Computed values

BaC2CoO6 (space group R-3m, no. 166), spins alternating (10-11) planes by r2SCAN+rVV10 (remark: doubtful: it includes the strain energy of another functional's geometry) => energy relative to the ferromagnetic start -374.7 meV per Co atom